Calculated properties

compound, space group, case, method, remark, result
Hf4S5Se3, P3m1, "Nb substituting for Hf (site 2 of 4), 1 in 12", OFR2, doubtful: it includes the strain energy of another functional's geometry, substitutional energy 2.16 eV
Ga4AlN3P2, C2, "(100) surface, 11.5 Å film", r2SCAN meta-GGA, -, VBM depth below vacuum 5.56 eV
MgHg3Zn2S6, Cm, -, r2SCAN meta-GGA, -, unit-cell edge length a 14.97 angstrom; length of lattice vector b 4.001 angstrom; lattice parameter c 9.599 angstrom
MnNi6Zn, "P4/mmm, #123", "neutral vacant nickel site (Va_Ni) (site 2 of 2), 32 atoms per supercell, pure elements as reference", MACE-MPA-0 (machine-learned potential), -, energy of formation 1.45 eV
YC3O6H3, "R3m, #160", "neutral vacant carbon site (Va_C), 26-atom simulation cell", MVS, -, total spin moment per cell 2 μ_B; largest on-site spin moment 1.165 μ_B
(110) AgAt surface, "F-43m, #216", d_slab = 11.7 Å, optB86b-vdW, doubtful: it includes the strain energy of another functional's geometry, surface energy per unit area 0.17 J m⁻²
ordered CdSe0.625Te0.375, "Pm, #6", "neutral tellurium antisite on the selenium site (Te_Se) (site 2 of 5), 32-atom simulation cell", r2SCAN meta-GGA, -, average outward displacement of the defect's nearest neighbors 0.128 angstrom; maximum host-atom displacement 0.166 angstrom
NbTiS2Se2, C2/m, -, r2SCAN+rVV10, -, unit-cell edge length a 5.972 angstrom; length of lattice vector b 3.450 angstrom; lattice parameter c 11.97 angstrom; density 4.887 g cm⁻³; average nearest-neighbor distance ⟨dNN⟩ 2.512 angstrom; average nearest-neighbor distance around Ti (CN = 6) 2.431 angstrom
Pt2Ag3, "R-3m, #166", -, PET-MAD-S 1.6 (machine-learned potential), -, average volume per atom 16.3 Å³ per atom
(010) Sc6GeS5 surface, "C2/m, #12", d_slab = 11.0 Å, HSE12s, -, calculated bandgap energy 0.00 eV
Sc3ZrN4, Cmmm, "neutral Sc vacancy (site 2 of 2), 32-atom cell, from the pure elements", DFT (PBEsol), -, energy of formation 5.96 eV
ScTl2InBr6, "R3, #146", "neutral scandium antisite on the thallium site (Sc_Tl) (site 2 of 2), 30-atom simulation cell", r2SCAN meta-GGA, -, average outward displacement of the defect's nearest neighbors -0.503 angstrom; maximum host-atom displacement 0.937 angstrom
BaCaZn, P4/nmm, "(110) surface, 8.1 Å film", r2SCAN+SOC, doubtful: it includes the strain energy of another functional's geometry, surface energy per unit area 0.47 J m⁻²
Ra2ZnBi2, Ibam, -, r2SCAN meta-GGA, -, average electron effective mass 0.55 m_e
TiTaNb6, "Amm2, #38", "neutral hydrogen interstitial (H_i), 32-atom simulation cell", DFT (PBEsol), -, DOS within ~0.4 eV of EF 1.343 states/eV per atom
TaSn3S8, "C2/m, #12", "sulfur-site arsenic (As_S) (site 3 of 4), 1 out of 24", DFT-LDA, -, DOS within ~0.4 eV of EF 0.193 states/eV per atom